First-principles data

Hf at the Σ17 (410)[001] symmetric tilt grain boundary in fcc Cu, substituting on the most compressed Cu site, one solute atom per 0.79 nm² / r2SCAN (remark: this method missed its lab check) / ΔE$_{seg}$ (bulk Cu substitutional reference, negative = exothermic segregation) 0.83 eV
interfacial Rh in the Cu(111)/Si$_3$N$_4$(0001) coincidence interface (beta polymorph of Si$_3$N$_4$), substitutional at the Cu site under greatest compression, 0.50 nm² per solute, 9:1 supercell matching, rotation 0°, in-plane strain in Si$_3$N$_4$ of -0.3% and -0.3% / r2SCAN (remark: not checked against measurements; an idealized interface, with no sites tried inside the Si3N4) / ΔE$_{seg}$ (bulk Cu substitutional reference, negative = exothermic segregation) -0.04 eV
scandium at the coincidence-lattice interface of copper (111) with the aluminum-terminated (0001) face of α-phase Al$_2$O$_3$, area per solute 0.72 nm², supercell with 13:4 surface cells, rotation angle 13.9°, in-plane strains in Al$_2$O$_3$ of -4.2% and -4.2% / r2SCAN (remark: not checked against measurements; an idealized interface, with no sites tried inside the Al2O3; the cell's two interfaces act on each other across the thin layer) / solute segregation energy to the lowest-energy site from a substitutional site in bulk Cu (negative if bound) -2.84 eV
Hf at the Cu/TiN coincidence phase boundary with (111) planes facing each other and Ti-terminated TiN, most stable interstitial configuration, interfacial area of 0.66 nm² per solute, 4:3 surface-cell matching, rotated 30°, strains of -2.4% and -2.4% applied to TiN / r2SCAN (remark: not checked against measurements; an idealized interface, with no sites tried inside the TiN) / ΔE$_{seg}$ (bulk Cu substitutional reference, negative = exothermic segregation) 1.19 eV
rhenium at the coincidence-lattice interface of copper (111) with the tantalum-terminated (0001) face of WC-type TaN, solute occupying the most open Cu site, one per 0.66 nm², surface cells matched 4:3, rotated by 30°, TaN strained -0.6% and -0.6% / r2SCAN (remark: not checked against measurements; an idealized interface, with no sites tried inside the TaN) / ΔE$_{seg}$ (bulk Cu substitutional reference, negative = exothermic segregation) -1.37 eV